Computed values

## Li3Au3Zn2 (space group Immm)
DFT (r2SCAN) results
Au 5d orbital occupancy per atom: 9.8
centroid of the occupied Au 5d PDOS (E$_{F}$ = 0): -4.88 eV
Zn 3d orbital occupancy per atom: 10
centroid of the occupied Zn 3d PDOS (E$_{F}$ = 0): -7.76 eV